First-principles data

Ag2 Hg1 S1 Sn1 Te3 (#8), (010) plane strained biaxially by +1.6% by hybrid DFT (HSE06) => theoretical band gap Eg 0.5 eV
BaSr3Zr4O12 (P-42m) by DFT (PBEsol) (remark: doubtful) => hole effective mass (harmonic mean over directions) 3.421 m₀
Pb7 S1 Se4 Te2 (#166), uniaxially strained by +0.8% along [112̄0] by DFT (r2SCAN) (remark: doubtful) => CBM effective mass 0.15 m₀
Al2 Pb1 S4 (#97) by vdW-DF2 => ΔEf -1.2 eV per atom
Pt5SSe8Te (P3m1), +1.5% biaxial strain in the (0001) plane by rev-vdW-DF2 => volume 21 Å³ per atom
Cs1 Ga1 Te2 (#40), strained +2.25% in shear between [100] and [001] by MN12-SX => theoretical smallest valence-to-conduction band gap at the same k-point 2.018 eV
B1 Se4 Y5 (#87) by DFT (r2SCAN) => ΔEf -1.8 eV per atom
ordered InSn₀.₅Ge₀.₅S₂ (#10) by hybrid DFT (HSE06) => theoretical band gap Eg 0.0 eV